{"compound": "TiTaMo2", "space_group": "Cmcm", "system": "(001) surface, 4.5 Å film", "method": "hybrid DFT (HSE06)", "WF [eV]": 4.64}
{"compound": "Hg2Zn2Se3Te", "space_group": "R3m", "system": "Sb substituting for Te, 1 in 4", "method": "DFT (LDA)", "remark": "doubtful: the moment doesn't fit the electron count, so bands are partly filled on this k-mesh", "net magnetic moment of the simulation cell (spin only) [Bohr magnetons]": 0.670, "largest single-site spin moment (m_max) [Bohr magnetons]": 0.218}
{"compound": "SnGe2Si13", "space_group": "Cm", "system": "neutral Si vacancy (site 3 of 9), 32-atom cell", "method": "hybrid DFT (HSE06)", "calculated gap between the highest occupied and lowest unoccupied levels [eV]": 0.000}
{"compound": "TaNiGa", "space_group": "I4mm", "method": "DFT (PBEsol)", "elastic constant C13 [GPa]": 165.6, "elastic constant C33 [GPa]": 246.5, "elastic constant C44 [GPa]": 120.9, "Poisson's ratio (Voigt–Reuss–Hill average)": 0.323, "longitudinal acoustic velocity (polycrystalline average) [km/s]": 4.919, "shear sound speed (polycrystalline) [km/s]": 2.517}
{"compound": "Ba2Sr2Pd2Au", "space_group": "R3m", "method": "PET-OMAD-S (machine-learned potential)", "V/N [Å³/atom]": 30.9}
{"compound": "Ti₃Mo₂", "system": "(0001)-oriented film, ~9 Å thick ({111} of the parent cubic lattice), outermost Ti replaced by Mn", "method": "HSE12s", "density of states N(E) averaged over approximately E_F ± 0.2 eV [states/eV per atom]": 0.551}
{"compound": "TlInCl₆", "space_group": "C2", "method": "vdW-DF-C09", "incompressibility [GPa]": 18}
{"compound": "CdZnSiO₄", "space_group": "Cm", "system": "Au atom occupying a Zn lattice site (Au_Zn) (3-fold site), 1 out of 4", "method": "AM05", "net magnetic moment of the simulation cell (spin only) [Bohr magnetons]": 0.919, "largest single-site spin moment (m_max) [Bohr magnetons]": 0.360}
{"compound": "CrSeBr", "space_group": "Pmmn", "system": "sheet, 2 layers", "method": "r²SCAN+rVV10", "largest single-site spin moment (m_max) [Bohr magnetons]": 3.027, "orbital moment m_orb of the most strongly magnetic element [Bohr magnetons]": 0.002}
{"compound": "K₂PbCr₂O₈", "space_group": "R3̄m", "system": "neutral O-site vacancy (V_O) (site 2 of 2), pure-element reservoirs, 26-atom supercell", "method": "DFT (r2SCAN)", "remark": "doubtful", "defect formation enthalpy ΔH_f [eV]": 2.98}
{"compound": "TiTa₆W₅(001)", "space_group": "Immm", "system": "13.6-Å-thick slab", "method": "DFT (r2SCAN)", "avg. NN distance r_NN [angstrom]": 2.738, "film thickness t from the outermost nuclear positions [angstrom]": 11.38, "smallest interatomic separation [angstrom]": 2.682}
{"compound": "CaRu₂BSnSi", "space_group": "P4mm", "method": "PET-OMat-S (machine-learned potential)", "V/N [Å³/atom]": 16.9}